monoclinic Br8 Na1 Sb1 Sr2 (P2/m, #10) by r²SCAN+rVV10 → me* 0.96 m_0
monoclinic Rb1 S4 Sn1 (P21/c, #14) by r²SCAN+rVV10 → me* 2.20 m_0
tetragonal Ag1 Cl2 Cs1 (P4/nmm, #129) by r²SCAN+rVV10 → me* 0.37 m_0
orthorhombic Cl1 F1 O1 Ru1 (Imm2, #44) by r²SCAN+rVV10 → me* 0.56 m_0
tetragonal Al1 Cu1 Ge1 S4 (I-4, #82) by DFT-r2SCAN → me* 0.91 m_0
KV(SO4)2 (R-3) by r²SCAN+U → me* 11.00 m_0
triclinic Br8 In2 Sr1 U1 (P-1, #2) by r²SCAN+U → me* 38.00 m_0
monoclinic Al1 Cr1 In2 Se6 (C2/c, #15) by DFT-r2SCAN → me* 1.40 m_0